First-principles data

Q: What does HSE06 on r2SCAN geometries give for a Ga atom (bonded to 4 O; 3.19 Å from the defect) at an O vacancy (charge 0; the missing O was bonded to 1 In, 1 Ga and 1 Zn; nearest metals Ga at 1.8 Å, In at 2.1 Å, Zn at 2.4 Å, Ga at 2.8 Å and Ga at 3.2 Å) in InGaZnO4 with an amorphous structure (remark: such values missed their lab check; a learned potential made the glass; it may ionize in a larger cell)?
A: The nuclear quadrupole coupling constant C_Q of ⁷¹Ga is -19.5 MHz.

Task: estimate the ωB97M-V//ωB97X-D3(BJ) result for SiH2(NH2)2 → SiH2(NH2) + NH2 (gas phase) (remark: not checked against measurements).
Answer: bond dissociation energy D_0 4.60 eV